K₂AlF₅ [P4/mmm], free carriers (electrons) by HSE06+SOC => Seebeck coefficient at 600 K (doping 1e+18 per cm³) -527 μV/K, Seebeck coefficient at 600 K (doping 1e+19 per cm³) -330 μV/K, Seebeck coefficient at 600 K (doping 1e+20 per cm³) -149 μV/K
2H-PbI2 [P-3m1], electrons by r2SCAN+SOC => Seebeck coefficient at 600 K (doping 1e+18 per cm³) -517 μV/K, Seebeck coefficient at 600 K (doping 1e+19 per cm³) -322 μV/K, Seebeck coefficient at 600 K (doping 1e+20 per cm³) -151 μV/K, Seebeck coefficient at 600 K (doping 1e+21 per cm³) -40 μV/K
MgMoTeO₆ [P2₁2₁2], positive charge carriers (holes) by r2SCAN+SOC => Seebeck coefficient at 600 K (doping 1e+18 per cm³) 834 μV/K, Seebeck coefficient at 600 K (doping 1e+19 per cm³) 636 μV/K, Seebeck coefficient at 600 K (doping 1e+20 per cm³) 437 μV/K, Seebeck coefficient at 600 K (doping 1e+21 per cm³) 238 μV/K
Cs₂KAl₃F₁₂ [R3̄m], positive charge carriers (holes) by r2SCAN+SOC (remark: The holes are so heavy that they may hop rather than move in bands, which the calculation assumes) => Seebeck coefficient at 600 K (doping 1e+18 per cm³) 901 μV/K, Seebeck coefficient at 600 K (doping 1e+19 per cm³) 703 μV/K, Seebeck coefficient at 600 K (doping 1e+20 per cm³) 504 μV/K, Seebeck coefficient at 600 K (doping 1e+21 per cm³) 305 μV/K
ZrP₂O₇ [Pnnm], free carriers (electrons) by HSE06+SOC => Seebeck coefficient at 600 K (doping 1e+18 per cm³) -585 μV/K, Seebeck coefficient at 600 K (doping 1e+19 per cm³) -388 μV/K, Seebeck coefficient at 600 K (doping 1e+20 per cm³) -206 μV/K, Seebeck coefficient at 600 K (doping 1e+21 per cm³) -107 μV/K
KSmTe2 [R-3m], holes by r2SCAN+SOC => Seebeck coefficient at 600 K (doping 1e+18 per cm³) 500 μV/K, Seebeck coefficient at 600 K (doping 1e+19 per cm³) 306 μV/K, Seebeck coefficient at 600 K (doping 1e+20 per cm³) 140 μV/K, Seebeck coefficient at 600 K (doping 1e+21 per cm³) 51 μV/K
CaSb2F12 [P-1], electrons by HSE06+SOC => Seebeck coefficient at 600 K (doping 1e+18 per cm³) -562 μV/K, Seebeck coefficient at 600 K (doping 1e+19 per cm³) -365 μV/K, Seebeck coefficient at 600 K (doping 1e+20 per cm³) -179 μV/K, Seebeck coefficient at 600 K (doping 1e+21 per cm³) -46 μV/K
BaHf(BO3)2 [R-3c], electrons by HSE06+SOC => Seebeck coefficient at 600 K (doping 1e+18 per cm³) -612 μV/K, Seebeck coefficient at 600 K (doping 1e+19 per cm³) -414 μV/K, Seebeck coefficient at 600 K (doping 1e+20 per cm³) -223 μV/K, Seebeck coefficient at 600 K (doping 1e+21 per cm³) -75 μV/K